Calculated properties

formula	system	method	remark	result
gas-phase dissociative ionization e⁻ + GaBr3(NHMe2) → GaBr3 + HNMe2⁺ + 2 e⁻	-	ωB97M-V//ωB97X-D3(BJ)	not checked against measurements	Eth (thermochemical, 0 K) 9.73 eV
a-In–Ga–Zn–O with cation ratio In:Ga:Zn = 3:1:2	O atom (bonded to 1 In and 3 Zn; 3.76 Å from the defect) at an O vacancy holding two H (charge 0; as two H on metals; the missing O was bonded to 2 In and 1 Ga; nearest metals Ga at 1.8 Å, In at 2.1 Å, In at 2.4 Å, Ga at 3.4 Å and Zn at 3.5 Å)	r2SCAN	not checked against measurements; a learned potential made the glass; with the core hole its sign may differ	initial-state O 1s core-level binding energy shift relative to the O average in the defect-free film 0.14 eV; O 1s binding energy shift in the initial-state approximation, relative to the same atom without the defect -0.01 eV
gas-phase formation of MoO2(NH2NH)F and HF from MoO2F2 and N2H4 by protonolysis	-	transition-state theory with Eckart tunneling on ωB97M-V//ωB97X-D3(BJ)	this method missed its lab check on rates	log10(k∞/cm³ molecule⁻¹ s⁻¹) at 100 °C -16.4; log10(k∞/cm³ molecule⁻¹ s⁻¹) at 200 °C -16.0; log10(k∞/cm³ molecule⁻¹ s⁻¹) at 300 °C -15.7; log10(k∞/cm³ molecule⁻¹ s⁻¹) at 400 °C -15.5
substitutional Cl on the O site in amorphous Ga-Zn-O (Ga:Zn = 1:5)	at an O site originally bonded to Ga at 1.82 Å, Ga at 1.84 Å, Zn at 1.98 Å, Fermi level at the conduction band minimum, against ½Cl2 and ½O2	HSE06	a learned potential made the glass; not checked against measurements; one site in one model; the ion has left its site, so it's more like an interstitial near a neutral vacancy	E^f (q = -1) 1.89 eV
bare Mo(110)	C atom (bonded to 2 O, and to 2 Mo of the surface) of intact adsorbed CO2, coverage 0.89 per nm²	r²SCAN ΔSCF on r²SCAN+rVV10 geometries	at best metastable, as a reacted form is lower	C 1s core-level binding energy relative to EF (calibrated against one experimental peak) 285.56 eV
low quartz (silicon(IV) oxide)	C dopant on an O site neighboring an interstitial H atom, net spin 1 μB at charge 0 and 0 μB at charge -1	r2SCAN	from an extrapolated curve; such barriers missed their lab check, and real ones can be far lower	classical activation energy for hole capture at charge -1, from the CC diagram 2.41 eV
transition state of the gas-phase protolysis Ir(C2H4)2Cp + N2H4 → Ir(NH2NH)(C2H4)2 + CpH	singlet path	ωB97X-D3(BJ)	-	magnitude of ν_imag 596 1/cm; Hirshfeld charge of the first reactant fragment 0.06 e
freestanding ZrO2 membrane with (001) faces and 12 cation layers, derived from the polar oIII polymorph (Pca2_1)	polar axis c, bare, faces named by its polarization as cut	r²SCAN+rVV10	not checked against measurements; the film left that phase as it relaxed, and what it became depends on the search	avg. cation Bader charge, cation layer no. 7 from positive polar face 2.67 e; avg. cation Bader charge, cation layer no. 8 from positive polar face 2.67 e; avg. cation Bader charge, cation layer no. 9 from positive polar face 2.67 e; avg. cation Bader charge, cation layer no. 10 from positive polar face 2.67 e; avg. cation Bader charge, cation layer no. 11 from positive polar face 2.66 e; avg. cation Bader charge, cation layer no. 12 from positive polar face 2.58 e